| formula | case | theory | remark | result |
|---|---|---|---|---|
| amorphous ternary oxide containing indium and gallium in a mole ratio of 3 to 1 | Ga atom (bonded to 4 O; to 5 O without the defect; 3.23 Å from the defect) at an O vacancy (charge 0; the missing O was bonded to 4 In; nearest metals In at 1.9 Å, In at 2.1 Å, In at 2.3 Å, In at 3.0 Å and Ga at 3.2 Å) | HSE06 on r2SCAN geometries | such values missed their lab check; a learned potential made the glass; it may ionize in a larger cell; the sign means little, as η is near 1 | nuclear quadrupole coupling constant C_Q of ⁷¹Ga 14.5 MHz |
| InGaZnO$_{4}$ in the amorphous state | Ga atom (bonded to 4 O; 3.37 Å from the defect) at an O vacancy (charge +2; the missing O was bonded to 1 In and 3 Zn; nearest metals Zn at 2.2 Å, In at 2.2 Å, Zn at 2.4 Å, Zn at 2.5 Å and Zn at 3.3 Å) | DFT-r2SCAN | such values missed their lab check; a learned potential made the glass | nuclear quadrupole coupling constant C_Q of ⁷¹Ga -14.4 MHz; EFG asymmetry parameter η 0.81 |
| amorphous In-Ga-Zn oxide (In:Ga:Zn = 5:1:6) | Ga atom (bonded to 4 O; 3.24 Å from the defect) at an O vacancy (charge +2; the missing O was bonded to 2 In and 2 Zn; nearest metals Zn at 2.3 Å, In at 2.4 Å, Zn at 2.5 Å, In at 2.6 Å and Zn at 3.0 Å) | LAK on r2SCAN geometries | such values missed their lab check; a learned potential made the glass | nuclear quadrupole coupling constant C_Q of ⁷¹Ga 21.4 MHz |
| Ga$_{2}$O$_{3}$ in the amorphous state | Ga atom (bonded to 4 O; 2.77 Å from the defect) at interstitial H (charge +1; as a hydroxyl; nearest metals Ga at 2.3 Å, Ga at 2.3 Å, Ga at 2.8 Å, Ga at 2.8 Å and Ga at 3.2 Å) | DFT-r2SCAN | such values missed their lab check; a learned potential made the glass | nuclear quadrupole coupling constant C_Q of ⁷¹Ga 13.6 MHz; EFG asymmetry parameter η 0.82 |
| a-InGaZnO (In:Ga:Zn = 3:1:2) | Ga atom (bonded to 4 O; to 5 O without the defect; 2.28 Å from the defect) at an O vacancy holding one H (charge +1; as H on metal; the missing O was bonded to 2 In, 1 Ga and 1 Zn; nearest metals In at 2.0 Å, In at 2.2 Å, Ga at 2.3 Å, Zn at 2.9 Å and Ga at 3.3 Å) | LAK on r2SCAN geometries | such values missed their lab check; a learned potential made the glass | nuclear quadrupole coupling constant C_Q of ⁷¹Ga 12.8 MHz |
| a-InGaZnO (In:Ga:Zn = 2:1:3) | Ga atom (bonded to 4 O; to 5 O without the defect; 3.83 Å from the defect) at interstitial H (charge -1; as a hydroxyl; nearest metals Zn at 2.5 Å, Zn at 2.5 Å, Zn at 2.6 Å, In at 2.7 Å and In at 2.7 Å) | HSE06 on r2SCAN geometries | such values missed their lab check; a learned potential made the glass; metals trap two of the electrons, and in HSE06 such forms are almost never as stable as charge +1; includes a lasting rearrangement of the glass | nuclear quadrupole coupling constant C_Q of ⁷¹Ga -24.2 MHz |
| amorphous In-Ga-Zn oxide (In:Ga:Zn = 1:3:2) | Ga atom (bonded to 5 O at 1.86 to 2.07 Å), defect-free, quenched sample 5 | LAK on r2SCAN geometries | such values missed their lab check; a learned potential made the glass | nuclear quadrupole coupling constant C_Q of ⁷¹Ga 12.5 MHz |
| amorphous ternary oxide containing indium and gallium in a mole ratio of 1 to 1 | Ga atom (bonded to 4 O; 2.37 Å from the defect) at interstitial H (charge +1; as a hydroxyl; nearest metals Ga at 2.4 Å, In at 2.7 Å, Ga at 2.8 Å, In at 2.9 Å and In at 3.1 Å) | HSE06 on r2SCAN geometries | such values missed their lab check; a learned potential made the glass; includes a lasting rearrangement of the glass | nuclear quadrupole coupling constant C_Q of ⁷¹Ga 18.2 MHz |